rhombohedral NbSc₂LiO₆ (R3, No. 146); r²SCANh; volume: 11.3 Å³ per atom
orthorhombic Pd₂MgCs₂Se₄ (Fmmm, No. 69); HSEsol; volume: 29.7 Å³ per atom